TPSS predicts that CNNbY [P-6m2, No. 187] (remark: doubtful: it includes the strain energy of another functional's geometry) has a formation energy from the elements of -1.00 eV atom⁻¹.
r2SCAN+rVV10 predicts that SSe5SiSn2 [P3m1, No. 156] has an average electron effective mass of 0.50 m0.
TM gives TiSe2 [P63/mmc] (remark: doubtful: it includes the strain energy of another functional's geometry) an energy difference ΔE with respect to the octahedral 1T phase of 126.2 meV/atom.
HLE17 gives Cl8CsF4K3 [I4/mmm, No. 139] a calculated energy gap of 3.15 eV.
MACE-MPA-0 (machine-learned potential) gives Ag2HgS4Si [Pmn21, No. 31] ((001)-plane biaxial strain: -1.5%) a V/N of 22.8 Å³ per atom.
DFT (PBEsol) predicts that PrMo2Si2C [P4/mmm] (-2.25% biaxial strain in the (001) plane, other dimensions held) has a DOS within ~0.2 eV of EF of 0.500 states/eV per atom, a total energy per atom referenced to zero strain of 26.95 meV/atom and an average in-plane stress (σxx + σyy)/2 (tensile > 0) of -12.71 GPa.
DFT (PBEsol) predicts that Li8Pb [I4/mmm, No. 139] has a wavenumber of the lowest-lying optical phonon at the Brillouin zone centre (negative if imaginary) of 109.8 cm⁻¹.
r2SCAN meta-GGA gives NaPbLaBr6 [P3] a hole conductivity effective mass (directional harmonic mean) of 1.175 m0.
DFT (PBEsol) predicts that Au2Sr [P6/mmm, No. 191] has a DOS within ~0.2 eV of EF of 0.314 states/eV per atom, a ⟨vF⟩ of 7.984 10⁵ m/s, a modulus of rigidity (Hill average) of 19.06 GPa, an E_VRH of 51.67 GPa, a C11 of 120.4 GPa and a C12 of 92.84 GPa.
SevenNet-0 (machine-learned potential) gives MgCd5Se3Te3 [Pm] a wavenumber of the lowest-lying optical phonon at the Brillouin zone centre (negative if imaginary) of 28.55 cm⁻¹.
HSE06 hybrid DFT gives CsF7Y2 [Cmmm, No. 65] a calculated energy gap of 8.82 eV.
DFT (PBEsol) predicts that Cu2Sn2P3Sb [C2] has a formation energy from the elements of 0.01 eV atom⁻¹.